DFT results

| Formula | System | Theory | Remark | ¹¹B isotropic HFCC [MHz] | ¹¹B anisotropic hyperfine constant b (A∥ = a + 2b) [MHz] |
|---|---|---|---|---|---|
| cubic BN | oxygen-vacancy pair (O_N–v_N), charge +1, spin 1/2, about Cs symmetry, nucleus: B with 4 N at 1.55 to 1.57 Å, 2.61 Å from the atom with the most spin, mean of 2 alike | r2SCAN on HSE06 geometries | this charge is never the stable one; in a test radical the isotropic part was over 25% off the all-electron value | 5.91 | 0.65 |